WFe2Ni [P4/mmm], -1.6% biaxial strain in the (001) plane
functional: DFT (r2SCAN)
mean in-plane stress, positive in tension: -6.081 GPa

TlSbF8 [Amm2, #38]
functional: DFT (LDA)
remark: doubtful: it relaxed to a cell whose proportions differ from the given one's by over 8%
formation energy: -2.24 eV per atom

Na2Li4UO6 [P-3m1]
functional: GAM
volume: 13.9 Å³ per atom

Ga2AsBi [I-42d]
functional: optPBE-vdW
bulk modulus: 44 GPa